Simulation summary

## BeCd$_4$Se$_5$ (space group I$\bar{4}$)
PBEsol results
elastic stiffness constant C$_{33}$: 74.49 GPa
elastic stiffness constant C$_{44}$: 27.48 GPa
ν$_H$: 0.343
longitudinal wave velocity of the polycrystalline aggregate: 3.860 km/s
transverse elastic wave velocity in the polycrystal: 1.885 km/s
Θ$_D$ (elastic): 214.4 K

## Ni3Au2CuSn6 (space group P-3m1)
PBEsol results
elastic stiffness constant C$_{33}$: 176.9 GPa
elastic stiffness constant C$_{44}$: 61.33 GPa
ν$_H$: 0.338
longitudinal wave velocity of the polycrystalline aggregate: 4.086 km/s
transverse elastic wave velocity in the polycrystal: 2.022 km/s
Θ$_D$ (elastic): 255.0 K